substrate-free brookite-type TiO2 film ((001) orientation, 6 cation layers), indexed on a 9.2 × 5.4 × 5.1 Å cell, bare | r2SCAN+rVV10 (remark: not checked against measurements; these methods wrongly put other TiO2 phases below rutile) | energy relative to bulk rutile (P42/mnm): 348.8 meV per cation | E_bulk(parent crystal) − E_bulk(rutile, P42/mnm): -15.8 meV per cation